Simulation summary

Ir2Co2NiAl5, (110) film, about 8 Å thick ({101} on the underlying tetragonal axes), with Pt for the outermost Al
functional: DFT (PBEsol)
average nearest-neighbor distance ⟨dNN⟩: 2.439 Å
thickness d from the bottommost to the topmost atom: 7.380 Å
distance from a substituent to the closest unsubstituted atom of the slab: 2.420 Å

Ni2GaGe2 (1 0 0) surface (Pmmn, no. 59), 4.0 Å thick film
functional: r2SCAN meta-GGA
average nearest-neighbor distance ⟨dNN⟩: 2.385 Å
slab thickness d between the centres of the outermost atoms: 2.276 Å
minimum nearest-neighbour distance: 2.346 Å